a free-standing (011) film of 8 cation layers cut from polar orthorhombic (Pca21) HfO2, polar axis c, with 3 HCl taken up on each face per 37 Å² cell / r²SCAN+rVV10 (remark: not checked against measurements; it may have no barrier to the lower form; sensitive to the arrangement of H; only metastable; the k-mesh can miss a band edge) / IE (positive polar face): 6.91 eV / ionisation energy at the polarisation's negative face: 7.49 eV / EA (positive polar face): 3.69 eV / electron affinity χ of the negatively poled surface: 4.27 eV / calculated E_gap (counting any surface states): 3.22 eV
m-ZrO2 (011) slab in vacuum (P21/c, 8 cation layers), with 3 adsorbed H2O per face in a 38 Å² surface unit cell / r²SCAN+rVV10 (remark: not checked against measurements; sensitive to the arrangement of H; the k-mesh can miss a band edge) / ionisation potential averaged over the two faces: 6.06 eV / mean electron affinity of the two faces: 1.68 eV / calculated E_gap (counting any surface states): 4.39 eV